First-principles data

* CeThCN (R3m, no. 160): DFT-r2SCAN density ρ 9.22 g/cm3, formation energy ΔE_cp relative to the most competing phases 32 meV per atom, cohesive energy of the solid 6.61 eV per atom, DOS(E_F) 0.57 per eV per atom
* CaLaAl (P63/mmc, no. 194): DFT-r2SCAN mean atomic volume 30.2 Å^3/atom